| compound | space group | functional | result | experiment |
|---|---|---|---|---|
| YAlF$_{6}$ | R-3 | r2SCAN meta-GGA | density 3.26 g/cm³; energy above competing phases 42 meV/atom; cohesive energy 5.76 eV/atom | - |
| CaNbO2N | P4bm | r²SCAN+rVV10 | density 4.81 g/cm³; cohesive energy 6.46 eV/atom | - |
| Na$_{2}$GeSeCl$_{2}$ | Pmn2$_{1}$ | r²SCAN+rVV10 | density 3.28 g/cm³; cohesive energy 3.41 eV/atom | - |
| lithium aluminum disulfide (LiAlS$_{2}$) | R-3m | r2SCAN meta-GGA | density 2.56 g/cm³; energy above competing phases 71 meV/atom; cohesive energy 4.17 eV/atom | - |
| Na$_{3}$RhSi | P-6m2 | r2SCAN meta-GGA | density 2.34 g/cm³; energy above competing phases 181 meV/atom; cohesive energy 2.85 eV/atom; states at Fermi level 0.43 per eV per atom | - |
| Sr2CdZn3P4 | Pm | r2SCAN meta-GGA | density 4.71 g/cm³; energy above competing phases 20 meV/atom; cohesive energy 3.06 eV/atom | - |
| olivine-type CaMgGeO$_{4}$ | - | r²SCAN+rVV10 | density 3.77 g/cm³; energy above competing phases 5 meV/atom; cohesive energy 5.52 eV/atom | - |
| Ba$_{3}$O$_{2}$Te | I4/mmm | r2SCAN meta-GGA | density 5.45 g/cm³; energy above competing phases 30 meV/atom; cohesive energy 4.88 eV/atom | - |
| Mg$_{3}$B$_{10}$ | C2/m | r2SCAN meta-GGA | density 2.42 g/cm³; cohesive energy 5.12 eV/atom; states at Fermi level 0.112 per eV per atom | - |
| ErCCl | C2/m | r2SCAN meta-GGA | density 6.00 g/cm³; energy above competing phases 39 meV/atom; states at Fermi level 0.22 per eV per atom | - |
| MoReRh$_{2}$ | P4/mmm | r2SCAN meta-GGA | density 14.19 g/cm³; energy above competing phases 77 meV/atom; cohesive energy 6.15 eV/atom; states at Fermi level 0.78 per eV per atom | - |
| Li$_{2}$Sr$_{2}$SbP | P-6m2 | r²SCAN+rVV10 | density 3.80 g/cm³; energy above competing phases 40 meV/atom; cohesive energy 3.36 eV/atom | - |
| LiSbSe2 | Cm | r²SCAN+rVV10 | density 5.00 g/cm³; energy above competing phases 10 meV/atom; cohesive energy 3.16 eV/atom | - |
| Pb$_{5}$I$_{2}$F$_{8}$ | R3m | r²SCAN+rVV10 | density 8.03 g/cm³; energy above competing phases 48 meV/atom; cohesive energy 3.89 eV/atom | - |
| Ba$_{2}$HgO$_{3}$ | P-6m2 | r²SCAN+rVV10 | density 6.54 g/cm³; energy above competing phases 58 meV/atom; cohesive energy 4.37 eV/atom | - |
| sodium tin bromide | R3c, no. 161 | r²SCAN+rVV10 | density 3.91 g/cm³; cohesive energy 3.00 eV/atom | - |
| Ag$_{2}$SiAs$_{2}$ | I-42d | r2SCAN meta-GGA | density 6.35 g/cm³; energy above competing phases 56 meV/atom; cohesive energy 3.24 eV/atom | - |
| Pd$_{3}$C$_{2}$O$_{2}$ | P-31m | r²SCAN+rVV10 | density 5.80 g/cm³; cohesive energy 5.27 eV/atom; states at Fermi level 0.229 per eV per atom | - |
| NaBeBO$_{3}$ | C2/m | r²SCAN+rVV10 | density 2.48 g/cm³; cohesive energy 5.91 eV/atom | - |
| PtPbBi | P2$_{1}$3 | r²SCAN+rVV10 | density 13.27 g/cm³; cohesive energy 4.11 eV/atom; states at Fermi level 0.645 per eV per atom | - |
| BaPb2BrF5 | P4/mmm | r²SCAN+rVV10 | density 7.23 g/cm³; energy above competing phases 17 meV/atom; cohesive energy 4.51 eV/atom | - |
| RePoS | F-43m | r2SCAN meta-GGA | density 10.26 g/cm³; energy above competing phases 14 meV/atom; cohesive energy 4.55 eV/atom; states at Fermi level 0.07 per eV per atom | - |
| W5SiB2 | I4/mcm | r2SCAN meta-GGA | density 15.95 g/cm³; energy above competing phases -14 meV/atom; cohesive energy 7.38 eV/atom; states at Fermi level 0.48 per eV per atom | - |
| YbAg | Pm-3m | GGA-PBE | density 9.47 g/cm³; energy above competing phases -24 meV/atom; cohesive energy 2.45 eV/atom; states at Fermi level 1.11 per eV per atom | density = 9.36 g/cm³ (high-temperature form, CsCl type, X-ray density, X-ray diffraction) |
| CaRuGe | P4/nmm | GGA-PBEsol | density 5.86 g/cm³; states at Fermi level 0.39 per eV per atom | - |
| BaPt(CN)$_{4}$ | P4/mmm | r²SCAN+rVV10 | density 3.45 g/cm³; cohesive energy 6.09 eV/atom | - |
| HfAl$_{2}$ | Fd-3m | r2SCAN meta-GGA | density 7.52 g/cm³; energy above competing phases -47 meV/atom; cohesive energy 5.02 eV/atom; states at Fermi level 0.23 per eV per atom | HfAl2 (P63/mmc): density = 7.532 g/cm³ (X-ray) |
| cesium calcium tribromide (CsCaBr$_{3}$) | P6$_{3}$/mmc | r²SCAN+rVV10 | density 3.78 g/cm³; energy above competing phases 30 meV/atom; cohesive energy 3.71 eV/atom | CsCaBr3 (Pm-3m): density = 3.72 g/cm³ (Eu2+-doped) |
| NaCu2TaSe4 | P-42m | r²SCAN+rVV10 | density 5.01 g/cm³; energy above competing phases 67 meV/atom; cohesive energy 4.27 eV/atom | - |
| PtRuO$_{4}$ | Cmmm | r2SCAN meta-GGA | density 9.30 g/cm³; energy above competing phases 7 meV/atom; cohesive energy 4.81 eV/atom; states at Fermi level 0.06 per eV per atom | - |
| Na$_{3}$In$_{4}$Te$_{8}$ | P422 | r²SCAN+rVV10 | density 5.32 g/cm³; energy above competing phases 48 meV/atom; cohesive energy 2.87 eV/atom; states at Fermi level 0.34 per eV per atom | - |
| PbSc$_{2}$Se$_{4}$ | Pnma | r²SCAN+rVV10 | density 5.97 g/cm³; energy above competing phases 5 meV/atom; cohesive energy 4.79 eV/atom | PbSc2Se4 (orthorhombic): density = 5.9808 g/cm³ (calculated from X-ray cell) |